Simulation summary

crystal  symmetry  functional  bulk modulus B [GPa]
Sr3Al2Si4  P-62m  r2SCAN meta-GGA  59